Computed values

* zinc tungsten selenide ZnWSe4 in C2/c: r2SCAN+rVV10 volume 25.0 Å^3/atom
* Al7P3AsSb3 in Imm2: PET-OMAD-S (machine-learned potential) (remark: without LO-TO splitting) top zone-centre optical mode 340 cm^-1
* barium rhenium fluoride BaReF6 in R-3m: HSE06 volume 15.2 Å^3/atom
* PbGe3O8 in C2/m: r2SCAN theoretical E_g^dir 0.986 eV
* InTi4N2S in P-6m2, biaxial ε_∥ = +1.2%, (11-20) plane: r2SCAN perpendicular strain ε_⊥ along the (11-20) normal -0.728 %
* C5H3Cl2HgI2P in C2/c: r2SCAN+D3(BJ)+SOC formation energy -0.15 eV atom⁻¹
* iron cobalt nickel germanide Fe2CoNiGe8 in Immm, biaxial ε_∥ = -0.8%, (010) plane: HSE06 density of states N(E) averaged over approximately E_F ± 0.4 eV 0.191 states/eV per atom, electron spin polarization in an energy window around E_F 20.45 %, highest spin magnetic moment among all atomic sites 1.399 Bohr magnetons
* intermetallic CoAg in R-3m, antiferromagnetic order between adjacent (0001) planes: HSE06 (remark: doubtful: the cells may be in different spin or electronic states, so their differences needn't come from the stated change) density of states N(E) averaged over approximately E_F ± 0.4 eV 0.335 states/eV per atom, highest spin magnetic moment among all atomic sites 1.963 Bohr magnetons
* intermetallic HfRu2Cu in P4/mmm, P = 8 GPa: r2SCAN a-axis lattice constant 3.873 angstrom, c lattice constant 3.755 angstrom, crystal density 13.09 g/cc, average nearest-neighbor distance 2.697 angstrom, minimum distance from Ru to its nearest neighbors 2.697 angstrom, first-shell Ru bond distance (max.) 2.739 angstrom
* In2Se in Pnnm, at 2 GPa: PBEsol density of states N(E) averaged over approximately E_F ± 0.4 eV 0.302 states/eV per atom
* MnFeRhGe in F-43m: PET-OMat-S (machine-learned potential) bulk elastic modulus 178 GPa
* SrCaZnP2 in Cmc21, -3% biaxial strain in the (001) plane, other dimensions held: HLE17 theoretical E_g^dir 1.760 eV
* intermetallic Ni2InSn2 in P3m1: rSCAN density of states N(E) averaged over approximately E_F ± 0.2 eV 0.473 states/eV per atom
* intermetallic Ni6AgCu in C2/m: PBEsol formation energy 0.13 eV atom⁻¹
* intermetallic BaSn in Cmcm: PET-OMat-S (machine-learned potential) relative energy E_rel (reference: P63/mmc structure) -177.3 meV/atom
* Ca8Pd6CuAg in Fmm2, -4.5% biaxial strain in the (100) plane: CHGNet 0.3.0 (machine-learned potential) volume 23.6 Å^3/atom
* LaAgO in P4/nmm: MACE-MPA-0 (machine-learned potential) second-order elastic constant C44 18.62 GPa, Poisson's ratio (Voigt–Reuss–Hill average) 0.284, v_L (polycrystal) 3.601 km/s, S-wave velocity of the polycrystalline material 1.978 km/s, θ_D from elastic constants 236.9 K
* intermetallic NbPt2Ni in I4/mmm: HISS theoretical E_g 0.00 eV
* silver manganese titanium selenide Ag2Mn2TiSe6 in P-31m: HSE06 highest spin magnetic moment among all atomic sites 4.142 Bohr magnetons
* scheelite-type PbWO4 in I41/a, -0.5% uniaxial strain along [001]: HSEsol theoretical E_g 4.43 eV; vs observed: unstrained PbWO4 (scheelite, I41/a): band gap 3.9 eV
* zinc blende BeSe in F-43m, biaxial ε_∥ = -1%, (111) plane: WC theoretical E_g^dir 4.293 eV; vs observed: unstrained BeSe (zincblende, F-43m): smallest direct gap 5.5 eV (direct gap at zone centre)
* SbPTe3 in C2/m, on the lattice of SbAsTe3: r2SCAN+D3(BJ) average nearest-neighbor distance 2.729 angstrom, P-site bond length averaged over the 5 nearest neighbours 2.896 angstrom
* Zn2ScSbO6 in R3: TASK electron effective mass 0.41 m0
* alpha-O in C2/m, -4.5% biaxial strain in the (100) plane, other dimensions held: LDA highest spin magnetic moment among all atomic sites 0.806 Bohr magnetons